Computed values

When monoclinic Zr2Nb3C2N3 (space group Cm) (+3% strain applied along the [100] axis) is calculated with DFT-PBE, the calculated band gap Eg is 0.00 eV.
When In4Sb3P (space group P-43m) is calculated with DFT-PBEsol (remark: without LO-TO splitting), the ω_max(Γ) is 274 cm⁻¹.
When orthorhombic ordered Hf0.5Zr0.5GeO4 (space group Pmmm) ((001) in-plane biaxial strain of +2%) is calculated with DFT-PBEsol, the mh* (harmonic average over directions) is 2.022 m0.
When hexagonal LiBr (space group P63/mmc) is calculated with RPBE+D3 (remark: doubtful), the mh* (harmonic average over directions) is 1.624 m0.